DFT results

r2SCAN's bands and phonons, by Fröhlich's formula run on AgScS2 in P3m1 finished: Fröhlich α (electron or hole, whichever is larger) with r2SCAN phonons = 1.6
r2SCAN's bands and phonons, by Fröhlich's formula run on actinium tantalum oxide (AcTaO4) in I4_1/a finished: Fröhlich α (electron or hole, whichever is larger) with r2SCAN phonons = 5.2
r2SCAN's bands and phonons, by Fröhlich's formula run on zinc oxide (ZnO) in F-43m finished: Fröhlich α (electron or hole, whichever is larger) with r2SCAN phonons = 1.7
r2SCAN's bands and phonons, by Fröhlich's formula run on Ruddlesden-Popper Sr2TiO4 finished: Fröhlich α (electron or hole, whichever is larger) with r2SCAN phonons = 3.6
r2SCAN's bands and phonons, by Fröhlich's formula run on wurtzite ZnS in P6_3mc finished: Fröhlich α (electron or hole, whichever is larger) with r2SCAN phonons = 1.1
r2SCAN's bands and phonons, by Fröhlich's formula run on Ba3PO2N2H in C2/c finished: Fröhlich α (electron or hole, whichever is larger) with r2SCAN phonons = 4.8
r2SCAN's bands and phonons, by Fröhlich's formula run on lithium magnesium indium telluride (LiMgInTe3) in Cc finished: Fröhlich α (electron or hole, whichever is larger) with r2SCAN phonons = 1.1